DFT results

We ran optB88-vdW//rev-vdW-DF2 on the reaction NH2* + O* → NH* + OH* on Mo(321) (remark: the same calculation in rev-vdW-DF2 missed its lab check) and found that its E_a relative to separately adsorbed reactants is 1.10 eV.